{"formula": "α-cristobalite SiO2(101) with 4.9 single silanols per nm²", "case": "reaction O-H* + SiHMe(OEt)2 → O-SiHMe(OEt)* + EtOH (first ligand exchange), 1.63 nm² cell", "xc": "RPBE//r²SCAN+rVV10", "remark": "r2SCAN+rVV10 missed its lab check on barriers", "Ea (from the adsorbed state) [eV]": 1.24, "ΔETS (vs. separated reactants) [eV]": 1.34, "backward activation energy from the adsorbed product complex [eV]": 1.34, "overall Ea (max. rise from any state to a later state, incl. desorption) [eV]": 1.34}